Calculated properties

Within rev-vdW-DF2, the reaction Ti(N(CH3)2)4* → Ti(CH3NCH2)(N(CH3)2)3* + H* on Si/Ti-terminated C54-TiSi2(131) (axes a < b < c) (remark: this method puts whole depositions too far uphill) is found to have a surface reaction energy ΔE, each adsorbate in its own cell of -0.34 eV.

gaseous SiH2(OMe)2 (name: dimethoxysilane) was studied in binary-encounter-Bethe (BEB) theory on G0W0 levels//ωB97X-D3(BJ) (remark: not checked against measurements), where its total electron-impact ionization cross section at 12 eV equals 0.153 Å², its total electron-impact ionization cross section at 15 eV equals 1.18 Å², its total electron-impact ionization cross section at 20 eV equals 3.87 Å², its total electron-impact ionization cross section at 30 eV equals 8.16 Å², its total electron-impact ionization cross section at 50 eV equals 11.9 Å² and its total electron-impact ionization cross section at 70 eV equals 12.9 Å².